compound	symmetry	system	method	result
YPd5Al2	No. 139	-	r²SCAN	B0 148 GPa
InGa11Si36C36N12	No. 8	-	r²SCAN	magnetic moment per atom 0.00 μ_B/atom
ZrMo2Al4	No. 139	-	r²SCAN	ΔEf -0.41 eV/atom
Nb3Zn3N	No. 227	(211) surface plane	r2SCAN+rVV10	γ_surf 2.47 J/m^2
SrLa2Cu6	No. 191	-	r²SCAN	shear modulus 17 GPa; Young modulus 46 GPa
NiGaAl	No. 216	(110) surface plane, spin polarization neglected	GGA-PBEsol	γ_surf 1.54 J/m^2
Hf2Zr8NiSb5	No. 97	-	r²SCAN	ΔEf -0.71 eV/atom
Mg2Zn3SeS4	Imm2	-	r²SCAN	ΔEf -1.21 eV/atom